Calculated properties

Ti2SiGe (Pmmm) by PBE => energy of formation -0.5 eV per atom
EuBe<sub>2</sub>Si<sub>2</sub>O<sub>7</sub> (Pmn2<sub>1</sub>, orthorhombic) by PBE+U => volume 11 Å³ per atom